Computed values

transition-state theory with Eckart tunneling on ωB97M-V//ωB97X-D3(BJ) run on gas-phase formation of WCl2F4 and HF from WClF5 and HCl by protonolysis (remark: this method missed its lab check on rates) finished: log10 of the reaction probability per collision (100 °C, high-pressure limit) = -18.7, log10 of the reaction probability per collision (200 °C, high-pressure limit) = -15.6, log10 of the reaction probability per collision (300 °C, high-pressure limit) = -13.5, log10 of the reaction probability per collision (400 °C, high-pressure limit) = -12.1
transition-state theory with Eckart tunneling on ωB97M-V//ωB97X-D3(BJ) run on the gas-phase protolysis HfCl2F2 + HF → HfClF3 + HCl (remark: this method missed its lab check on rates; overstated, as the saddle lies below the reactants) finished: log10 of the reaction probability per collision (100 °C, high-pressure limit) = -2.7, log10 of the reaction probability per collision (200 °C, high-pressure limit) = -2.9, log10 of the reaction probability per collision (300 °C, high-pressure limit) = -3.1, log10 of the reaction probability per collision (400 °C, high-pressure limit) = -3.2
transition-state theory with Eckart tunneling on ωB97M-V//ωB97X-D3(BJ) run on gas-phase formation of ZrF2I2 and HF from ZrF3I and HI by protonolysis (remark: this method missed its lab check on rates) finished: log10 of the reaction probability per collision (100 °C, high-pressure limit) = -9.2, log10 of the reaction probability per collision (200 °C, high-pressure limit) = -8.1, log10 of the reaction probability per collision (300 °C, high-pressure limit) = -7.3, log10 of the reaction probability per collision (400 °C, high-pressure limit) = -6.8
transition-state theory with Eckart tunneling on ωB97M-V//ωB97X-D3(BJ) run on gas-phase abstraction Cu(P(CH3)3)(acac) + OH → Cu(P(CH2)(CH3)2)(acac) + H2O, acac: acetylacetonate (remark: not checked against measurements; in ωB97M-V at 300 °C it's limited by collisions, so only an upper bound; overstated, as the saddle lies below the reactants; the pair may be trapped as a complex) finished: log10 of the reaction probability per collision (100 °C, high-pressure limit) = 0.0, log10 of the reaction probability per collision (200 °C, high-pressure limit) = 0.0, log10 of the reaction probability per collision (300 °C, high-pressure limit) = 0.0, log10 of the reaction probability per collision (400 °C, high-pressure limit) = -0.2